Calculated properties

| Crystal | Space group | Method | Remark | Average electron effective mass [mₑ] |
|---|---|---|---|---|
| monoclinic K$_2$Li$_2$MgZnTe$_4$ | Cm, monoclinic | TASK | - | 0.30 |
| RaSrPd2O6 | P3m1 | DFT (LDA) | - | 3.24 |
| MgBeGe2As4 | I-4 | TM | - | 0.21 |
| monoclinic Mg$_4$S$_2$SeTe | C2/m, monoclinic | DFT-HSE06 | doubtful | 0.29 |
| rhombohedral Mg$_3$CdO$_4$ | R$\bar{3}$m, rhombohedral | WC | - | 0.34 |
| CaCdOTe | P63mc | AM05 | - | 0.17 |
| tetragonal Tl$_2$PtBr$_5$Cl | I4mm, tetragonal | DFT-r2SCAN | - | 0.48 |
| orthorhombic LaScSe$_3$ | Pnma, orthorhombic | DFT-HSE06 | - | 0.78 |
| orthorhombic Mg$_2$Cd$_5$Te$_7$ | Imm2, orthorhombic | DFT-r2SCAN | - | 0.13 |
| CsRbLi2Se2 | P4mm | DFT (LDA) | - | 0.26 |
| cubic Sr$_2$FeH$_6$ | Fm$\bar{3}$m, cubic | DFT-PBEsol | - | 1.08 |
| tetragonal ZrPtO$_4$ | I4$_1$md, tetragonal | DFT-r2SCAN | - | 1.17 |
| monoclinic Zn$_6$S$_3$TeSe$_2$ | C2, monoclinic | DFT-PBEsol | - | 0.13 |
| HfPt2S2Se4 | C2/m | HSE06+D3(BJ) | - | 0.62 |
| MgZn2S2Te | P3m1 | mBJ | - | 0.28 |
| tetragonal NaIn$_3$P$_2$Te$_2$ | P$\bar{4}$m2, tetragonal | v2-sregTM | - | 0.11 |